According to r2SCAN, Ta substituting for Ti (site 2 of 2) in AgCrTiS4 (P2) (1 in 4) has a net spin moment of the cell of 11 μB and a largest spin moment on one atom of 2.803 μB. According to r²SCAN+SOC, a neutral Hf antisite on the Mo site in Hf4MoPd3 intermetallic (P4/mmm, tetragonal) (simulation box of 32 atoms) has a density of states within about 0.4 eV of the Fermi level of 0.822 states/eV per atom. At the PBEsol level, a (101) film of Sr3Ca4 (about 9 Å thick ({710} on the underlying cubic axes), with La for the outermost Ca) shows a density of states within about 0.2 eV of the Fermi level of 1.980 states/eV per atom. According to r²SCAN+SOC, Au2SnBi intermetallic (Pmmn, orthorhombic) (remark: doubtful: it includes the strain energy of another functional's geometry) has a formation energy of -0.1 eV/atom. At the HSE06 level, ClK2ORb (P4/mbm, tetragonal) shows a lattice constant a of 7.162 Å, a lattice constant c of 5.556 Å, a density of 2.507 g/cm³, a mean distance to the nearest neighbour of 2.795 Å and a mean distance from Rb to its 2 nearest neighbours of 2.778 Å. According to mTASK, Zr replacing Ta (site 2 of 2) in C2GaGeTa4 (P-6m2, hexagonal) (substitution level 1/16) has a density of states within about 0.4 eV of the Fermi level of 0.355 states/eV per atom. According to PBEsol, a thin (100)-oriented layer of Pd5Ni7 intermetallic (~12 Å thick ({10-12} of the parent hexagonal lattice), outermost Pd replaced by Fe) has a magnetic moment of 0.8 μB/atom. At the BEEF-vdW level, the (110) face of Ti3TaNb intermetallic (C2/m, monoclinic) (thickness t = 9.6 Å) shows a computed band gap of 0.0 eV. According to r²SCAN0, Cu replacing Mn (site 2 of 2) in MnSb2Te4 (P-1, triclinic) (substitution level 1/4) (remark: not the ground state; doubtful: the moment doesn't fit the electron count, so bands are partly filled on this k-mesh) has a computed widest gap near the Fermi level of 0.882 eV, a computed gap between filled and empty levels of 0.000 eV, a net spin moment of the cell of 14.5 μB and a largest spin moment on one atom of 4.697 μB. According to PBEsol, LaRuNiGa2 intermetallic (P4/nmm, tetragonal) has a formation energy of -0.5 eV/atom. According to HSE06, the (001) surface of NaAlSe2 (C2/m) (16.9 Å film) has an ionization potential of 6.9 eV. At the SG4 level, Cd substituting for Al in Sc3Pt2Al (C2/m) (1 in 6) shows a density of states within about 0.4 eV of the Fermi level of 0.629 states/eV per atom.